Calculated properties

* Ru substituting for Ni at the Σ11 (113)[1-10] symmetric tilt grain boundary in fluorite NiSi2, most stable site, one solute atom per 0.72 nm²: DFT-r2SCAN shortest Ru-Si distance from the solute 2.42 Å, Bader charge of the Ru solute -1.17 e, Voronoi volume of the Ru solute 13.2 Å³